| crystal | symmetry | functional | density of states at the Fermi level [per eV per atom] |
|---|---|---|---|
| monoclinic Mo₄W₅Ta₄ | C2/m | r2SCAN meta-GGA | 0.42 |